N₃Nb₂V in Amm2 | DFT-PBEsol | density of states within about 0.2 eV of the Fermi level: 0.168 states/eV per atom | Drude plasma energy (mean over directions): 1.704 eV | resistivity times mean free path, ρλ (mean over directions): 46.19 10⁻¹⁶ Ω m²
PdPt₃Y₄ in P4/mmm | HISS | density of states within about 0.2 eV of the Fermi level: 0.458 states/eV per atom
Hf₂NbZn in P4/mmm | rSCAN | density of states within about 0.2 eV of the Fermi level: 1.084 states/eV per atom | mean Fermi velocity: 3.667 10⁵ m/s
Ag₂LaSn₂Sr in P3̄m1 | DFT-r2SCAN | density of states within about 0.2 eV of the Fermi level: 0.553 states/eV per atom | Drude plasma energy (mean over directions): 3.051 eV | Drude plasma energy (in the basal plane): 3.155 eV | Drude plasma energy (along c): 2.831 eV | resistivity times mean free path, ρλ (mean over directions): 24.39 10⁻¹⁶ Ω m² | resistivity times mean free path, ρλ (in the basal plane): 24.95 10⁻¹⁶ Ω m²
Cu₂Sn₂YZr in P6̄m2 | DFT (LDA) | density of states within about 0.2 eV of the Fermi level: 0.359 states/eV per atom
C11b AlCr₂ in I4/mmm | TM | density of states within about 0.2 eV of the Fermi level: 0.832 states/eV per atom | mean Fermi velocity: 2.801 10⁵ m/s
ScRu2Ga in Fm-3m, on the lattice of ScCu2Ga | AM05 | density of states within about 0.2 eV of the Fermi level: 1.142 states/eV per atom | mean Fermi velocity: 3.356 10⁵ m/s
C₄SiTiW₂ in P3m1, (0001) in-plane biaxial strain of -1% | DFT-HSE06 | density of states within about 0.2 eV of the Fermi level: 0.346 states/eV per atom | energy relative to the unstrained cell: 2.783 meV/atom | mean in-plane stress, positive in tension: -3.715 GPa
HfSnZr in P4/nmm | DFT-r2SCAN | density of states within about 0.2 eV of the Fermi level: 0.696 states/eV per atom | Drude plasma energy (mean over directions): 3.818 eV | Drude plasma energy (in the basal plane): 4.478 eV | Drude plasma energy (along c): 1.904 eV | resistivity times mean free path, ρλ (mean over directions): 15.39 10⁻¹⁶ Ω m² | resistivity times mean free path, ρλ (in the basal plane): 11.30 10⁻¹⁶ Ω m²
Ag₄EuSb₂ in R3̄m | LDA+U+SOC | density of states within about 0.2 eV of the Fermi level: 0.192 states/eV per atom | largest spin moment on one atom: 6.702 μB | largest orbital moment on one atom, in size: 0.028 μB
CsLiZnF6 in P312, +1.5% shear strain between [11-20] and [1-100] | PBEsol+U | density of states within about 0.2 eV of the Fermi level: 1.865 states/eV per atom
Ge₃Sn in R3m | rMS-RPBEl | density of states within about 0.2 eV of the Fermi level: 0.046 states/eV per atom
AlNbTi in Imma | DFT-HSE06 | density of states within about 0.2 eV of the Fermi level: 0.700 states/eV per atom
FePt₃ in I4/mmm | PBEsol+SOC | density of states within about 0.2 eV of the Fermi level: 1.036 states/eV per atom | largest spin moment on one atom: 3.102 μB | largest orbital moment on one atom, in size: 0.097 μB; vs experiment: FePt3 (Cu3Au type, Pm-3m): ordered moment 3.3 μB (for Fe, 0 K, saturation moment)
CuGaPt₂ in P4/mmm, at the lattice parameters of Pt₂CuAl | TPSS | density of states within about 0.2 eV of the Fermi level: 0.196 states/eV per atom | mean Fermi velocity: 6.025 10⁵ m/s
CuPd₆Pt in Fm3̄m | optB86b-vdW | density of states within about 0.2 eV of the Fermi level: 1.513 states/eV per atom
HfWO4 in Cmmm | MS2 | density of states within about 0.2 eV of the Fermi level: 0.754 states/eV per atom
YCl in R-3m | rev-vdW-DF2 (remark: doubtful: a missing or small moment may come from starting with too little spin, or none) | density of states within about 0.2 eV of the Fermi level: 1.853 states/eV per atom | mean Fermi velocity: 0.770 10⁵ m/s
Ti2SiGe in Cmmm | DFT (LDA) | density of states within about 0.2 eV of the Fermi level: 0.635 states/eV per atom
ZrTi3C4 in Cmmm | LAK | density of states within about 0.2 eV of the Fermi level: 0.125 states/eV per atom
ScZr2Mg in I-4m2 | DFT-PBEsol | density of states within about 0.2 eV of the Fermi level: 1.169 states/eV per atom | mean Fermi velocity: 2.459 10⁵ m/s | shear modulus (Hill average): 37.62 GPa | Young's modulus (Hill average): 96.42 GPa | elastic constant C11: 106.8 GPa | elastic constant C12: 55.86 GPa
LuRu2RhB2 in Cmmm | DFT-r2SCAN | density of states within about 0.2 eV of the Fermi level: 0.493 states/eV per atom | Drude plasma energy (mean over directions): 4.272 eV | resistivity times mean free path, ρλ (mean over directions): 12.86 10⁻¹⁶ Ω m²
GeSe₂ in P6₃mc | vdW-DF-cx | density of states within about 0.2 eV of the Fermi level: 0.300 states/eV per atom
CoFe₂Ir₆ in P3̄1m, (0001) in-plane biaxial strain of +4.5% | TM | density of states within about 0.2 eV of the Fermi level: 0.945 states/eV per atom | spin polarisation near the Fermi level: -2.69 % | largest spin moment on one atom: 2.834 μB | energy relative to the unstrained cell: 101.2 meV/atom | mean in-plane stress, positive in tension: 24.27 GPa